DFT results

compound & symmetry & case & measured & functional & remark & result \\
\hline
monoclinic strontium tin iodide Sr$_2$SnI$_6$ & C2/m & (001) plane strained biaxially by +3% & - & r2SCAN+D3(BJ) & - & cell volume per atom 46.1 A^3/atom \\
trigonal Ti$_3$VC$_2$Ge$_2$ & P3m1 & - & - & MACE-MPA-0 (machine-learned potential) & without LO-TO splitting & top zone-centre optical mode 601 cm⁻¹ \\
cubic intermetallic V$_3$Al & Pm-3n & uniaxial strain ∥ [110]: +0.75% & - & HSE06 hybrid DFT & doubtful & cell volume per atom 13.6 A^3/atom \\
Cr3Si-type Nb$_3$Si & - & (001) plane strained biaxially by +1% & - & HSE06 hybrid DFT & - & near-Fermi-level density of states (DOS, window half-width ≈ 0.2 eV) 1.052 states/eV per atom \\
Ba3Bi2 & R-3 & - & - & PET-OMat-S (machine-learned potential) & - & enthalpy of formation -0.92 eV per atom \\
tetragonal intermetallic Ti$_2$Pt & I4/mmm & - & - & rev-vdW-DF2 & - & stiffness matrix element C13 132.7 GPa; stiffness matrix element C33 221.5 GPa; stiffness matrix element C44 101.2 GPa; VRH Poisson's ratio 0.310; longitudinal sound speed in the polycrystalline material 5.132 km s⁻¹; transverse elastic wave velocity in the polycrystal 2.695 km s⁻¹ \\
tetragonal intermetallic TaV$_5$Rh$_2$ & P-4m2 & - & - & HSE06 hybrid DFT & - & computed band gap E$_g$ 0.00 eV \\
rhombohedral InAl$_5$N$_4$As$_2$ & R3 & (0001) plane strained biaxially by +2.4% & - & r2SCAN meta-GGA & without LO-TO splitting & top zone-centre optical mode 758 cm⁻¹ \\
orthorhombic scandium niobate & Pnc2 & - & - & PET-OMAD-S (machine-learned potential) & - & cell volume per atom 11.6 A^3/atom \\
Ca2VO3 & Immm & +1.6% uniaxial strain along [010] & - & BLYP & - & magnetic moment 0.00 μB/atom \\
HfGeO4 & I41/a & +2.4% uniaxial strain along [100], other dimensions held & - & r2SCAN meta-GGA & - & frequency of the lowest Γ-point optical mode (negative values denote imaginary frequencies) 135.0 cm⁻¹; mean clamped-ion dielectric constant 4.376; long-wavelength refractive index n$_∞$ averaged over polarisation directions 2.092 \\
monoclinic Li$_2$RbPSeS$_3$ & Cm & - & - & r2SCAN+D4 & - & static k value 7.2 \\
tetragonal intermetallic LaCu$_2$Zn$_2$ & I4/mmm & (110) plane strained biaxially by +1% & - & GGA-PBEsol & - & near-Fermi-level density of states (DOS, window half-width ≈ 0.2 eV) 0.644 states/eV per atom; energy difference ΔE with respect to the unstrained lattice 0.540 meV per atom; average of the two in-plane principal stresses (tension taken as positive) 0.521 GPa \\
rhombohedral SnBi$_2$Se$_2$Te$_2$ & R3m & (0001) plane strained biaxially by +1.6% & - & vdW-DF-cx & - & energy difference ΔE with respect to the unstrained lattice 3.492 meV per atom; average of the two in-plane principal stresses (tension taken as positive) 1.045 GPa \\
orthorhombic WVSiGe & Pmm2 & - & - & GGA-PBEsol & - & bulk modulus B$_0$ 195 GPa \\
rock-salt YS & Fm-3m & - & a = 5.466 Å (NaCl type), density = 4.95 g/cm³ & GGA-PBEsol & - & unit cell dimension a 5.458 angstrom; ρ 4.942 g cm⁻³; nearest-neighbor distance averaged over all atoms 2.729 angstrom; average distance d$_{avg}$ from Y to the 6 nearest atoms 2.729 angstrom \\
trigonal zirconium cobalt phosphide ZrCo$_2$P$_2$ & P-3m1 & at 3 GPa & - & r2SCAN meta-GGA & - & relative volume variation -1.542 % \\
rhombohedral intermetallic W$_2$NiAl$_3$ & R-3m & uniaxial strain ∥ [0001]: -3% & - & CHGNet 0.3.0 (machine-learned potential) & - & frequency of the lowest Γ-point optical mode (negative values denote imaginary frequencies) -79.80 cm⁻¹ \\
orthorhombic LiInSSe & I2$_1$2$_1$2$_1$ & uniaxial strain ∥ [100]: +1.5% & - & DFT-LDA & - & computed band gap E$_g$ 1.74 eV \\
rhombohedral Zn$_2$SnSiO$_6$ & R3 & (11-20) plane strained biaxially by +3.6% & - & LDA+U & - & mean clamped-ion dielectric constant 4.482; long-wavelength refractive index n$_∞$ averaged over polarisation directions 2.117 \\
hexagonal magnesium cyanamide & P6$_3$/mmc & sheared by +4.5% between the [1-100] and [0001] axes & - & G0W0+BSE & - & binding energy of the lowest Q = 0 exciton 1.246 eV; 589 nm refractive index with excitonic contributions included 1.823 \\
rhombohedral CaMgPtGaO$_6$ & R3 & - & - & r2SCAN-L & - & cell volume per atom 11.1 A^3/atom \\
orthorhombic titanium zirconium germanide TiZrGe & Ima2 & - & - & r2SCAN meta-GGA & - & cell volume per atom 18.2 A^3/atom \\
orthorhombic palladium nickel germanide PdNiGe$_2$ & Pmc2$_1$ & constrained to the CoNiGe$_2$ lattice & - & HSE06 hybrid DFT & - & near-Fermi-level density of states (DOS, window half-width ≈ 0.2 eV) 0.179 states/eV per atom \\
tetragonal intermetallic Zr$_3$MoAu$_2$ & P4/mmm & - & - & GGA-PBEsol & - & stiffness matrix element C33 183.4 GPa; stiffness matrix element C44 45.33 GPa; unscreened plasma energy averaged over polarisation directions 4.185 eV; free-carrier plasma energy in the ab plane 4.443 eV; intraband plasma frequency ω$_p$ (E ∥ c) 3.614 eV; (ρλ)_avg over directions 11.24 10⁻¹⁶ Ω m² \\
monoclinic intermetallic Ti$_4$GaSn & C2/m & - & - & PET-OMAD-S (machine-learned potential) & - & frequency of the lowest Γ-point optical mode (negative values denote imaginary frequencies) 104.8 cm⁻¹ \\
monoclinic zirconium tungsten titanium nitride ZrWTiN$_2$ & Cc & - & - & GGA-PBEsol & without LO-TO splitting & top zone-centre optical mode 635 cm⁻¹ \\
monoclinic silicon dioxide & C2 & uniaxial strain ∥ [100]: -0.75% & - & r2SCAN meta-GGA & - & energy difference ΔE with respect to the unstrained lattice 0.188 meV per atom; uniaxial tensile stress (negative in compression) -0.466 GPa \\
Fr2CuAgO4 & Amm2 & +3% uniaxial strain along [100], other dimensions held & - & DD-r2SCANH & - & computed minimum direct band gap 4.016 eV \\
tetragonal SiGeS$_4$ & I4$_1$/a & - & - & rVV10 & - & bulk modulus B$_0$ 36 GPa \\
monoclinic hafnium zirconium carbide HfZr$_5$C & Cm & - & - & DFT-LDA & - & computed band gap E$_g$ 0.00 eV \\
cubic intermetallic Mn$_3$Fe & Pm-3m & - & - & GW (G₀W₀@PBEsol) & - & computed band gap E$_g$ 0.00 eV \\